Simulation summary

Task: estimate the M05 result for CsMgP [P4/nmm, No. 129].
Answer: theoretical direct band gap 2.926 eV

Q: What does HSE give for Fr4Au4Se3S [Imm2]?
A: The theoretical Eg is 2.48 eV.

Task: estimate the r2SCAN-L result for WRu2Ni [P4/mmm, No. 123] (-2% axial strain in the [001] direction).
Answer: theoretical Eg 0.00 eV

Q: What does HSE give for ordered In0.5Al0.5BN2 [I-42m, No. 121]?
A: The theoretical direct band gap is 4.138 eV.

Q: What does AM05 give for stannite Cu2CdGeSe4 [I-42m] (+0.8% uniaxial strain along [100])?
A: The strain energy is 0.172 meV per atom and the σ_uniaxial (tensile > 0) is 0.291 GPa.

Task: estimate the r2SCAN+rVV10 result for PbBrI [P21/m, No. 11] ((100) biaxial strain, ε = -2%).
Answer: minimum optical phonon frequency ω_min at the Γ point (imaginary modes negative) 21.39 1/cm

Q: What does r²SCAN give for Sr4Sb2O [I4mm, No. 107]?
A: The minimum optical phonon frequency ω_min at the Γ point (imaginary modes negative) is 59.35 1/cm.

Task: estimate the MACE-MPA-0 (machine-learned potential) result for NaSc2BiO6 [R3].
Answer: GH 54.31 GPa, VRH Young's modulus 141.3 GPa, elastic constant C11 203.2 GPa, elastic constant C12 96.37 GPa, elastic constant C13 68.97 GPa and elastic constant C33 190.6 GPa

Q: What does r²SCAN give for ZnPdP [F-43m, No. 216]?
A: The theoretical Eg is 0.00 eV.

Task: estimate the GGA-PBEsol result for FrAgCu2TeSe [C2/m, No. 12] (SL with (m, n) = (2, 2)).
Answer: bulk modulus B0 17 GPa

Task: estimate the PET-OMAD-S (machine-learned potential) result for AgGaGeO4 [I-4, No. 82].
Answer: GH 20.65 GPa, VRH Young's modulus 56.53 GPa, elastic constant C11 103.4 GPa, elastic constant C12 57.64 GPa, elastic constant C13 63.05 GPa and elastic constant C33 78.68 GPa

Q: What does AM05 give for In2Al2N3As [Pm, No. 6]?
A: The N(E) within ~0.2 eV of EF is 0.120 states/eV per atom.

Task: estimate the HSE result for ordered PbS0.2Se0.4Te0.4 [I4mm, No. 107].
Answer: volume 31.5 Å^3/atom

Q: What does GW (G0W0 from PBE) give for InAu2AsSe4 [P1, No. 1]?
A: The theoretical direct band gap is 1.342 eV.

Task: estimate the rVV10 result for ordered Zr0.5Hf0.5SeTe [P2/m, No. 10].
Answer: ρ_calc 6.545 g/cm3, mean nearest-neighbor separation 2.781 Å, a 6.583 Å, b-axis length 3.903 Å, lattice parameter c 6.751 Å and lattice parameter β (conventional cell) 92.84 °

Q: What does PET-OMat-S (machine-learned potential) give for Mo3Mn [Cmmm, No. 65]?
A: The volume is 14.7 Å^3/atom.